First-principles data

crystal & space group & case & functional & result \\
\hline
tetragonal Ru$_2$NbMg(101) & P4/mmm & Mg-terminated, with Ru beneath and, on the other side, Ru-terminated, with Nb beneath & r²SCAN & surface energy averaged over both terminations 2.45 J m⁻²; directionally averaged mean tensile surface stress f 1.9 N/m \\
thortveitite-type Mn$_2$P$_2$O$_7$(11$\bar{1}$) & C2/m & terminated by a half layer of O, with O and Mn beneath & r2SCAN+U & outward relaxation of surface O atoms relative to the slab center -0.18 angstrom \\